{"compound": "Ti4NbCo5", "space_group": "P4/mmm", "system": "at 8 GPa", "method": "rMS-RPBEl", "remark": "doubtful", "total magnetic moment per atom [μ_B/atom]": 0.4}
{"compound": "Al1 Be2 Cu1 Te4", "space_group": "I-42m, No. 121", "method": "DFT (LDA)", "formation energy [eV/atom]": -0.3}